SnIn₂Cu₃Au₃Pd₃ (P-1, No. 2) by DFT-LDA (remark: doubtful: it includes the strain energy of another functional's geometry) → energy of mixing from PdAuCuIn and PdAuCuSn in the Pmmm structure -0.563 meV/atom